Simulation summary

rev-vdW-DF2//r²SCAN+rVV10 predicts that the etch step (*O)2Si(OH)2 + H2O(g) → (*O)Si(OH)3 + *OH (H2O breaking the Si-O back bond) on amorphous SiO₂ with an OH coverage of 4.1 nm⁻² (at a site where one Si atom starts bonded to O at 1.60, O at 1.63, O at 1.64, O at 1.64 Å, 1.45 nm² cell) (remark: not checked against measurements; one patch of a glass that a learned potential made; one site of one small amorphous model; the surface is metastable, as it has a lower form) has a ΔE_ads before reaction (negative if bound) of -0.53 eV.

RPBE//r²SCAN+rVV10 predicts that the reaction Hf(NMe2)4 → Hf(NMe2)3* + NMe2* (dissociative adsorption) on bare (0001) surface of β-Si₃N₄ (1.50 nm² cell) (remark: not checked against measurements) has an adsorption energy of the reactant before it reacts (negative values mean binding) of -2.53 eV.

rev-vdW-DF2//r²SCAN+rVV10 predicts that the reaction GeH3CH3(g) → GeH2CH3* + H* (dissociative adsorption) at neighbouring atoms of two dimers in one row (bare Si and bare Si) on clean Si(001)-2×1 (2.36 nm² cell) (remark: not checked against measurements) has an adsorption energy of the reactant before it reacts (negative values mean binding) of -0.59 eV and a reaction energy at the most stable site found, from separated reactants to product of -1.91 eV.

ωB97M-V//r²SCAN+rVV10 with a CCSD(T) cluster correction gives the reaction GeH4(g) + Cl* → H* + GeH3Cl(g) (exchange with a surface group; the two bonds swap partners) at a surface Ge atom on Cl-covered Ge(110) (1.36 nm² cell) (remark: not checked against measurements; includes the strain of a crowded layer) an adsorption energy of the reactant before it reacts (negative values mean binding) of -0.22 eV, a ΔE_rxn from the separated reactants to the separated products of -0.37 eV and a reaction energy excluding product desorption (separated reactants to adsorbed products) of 0.69 eV.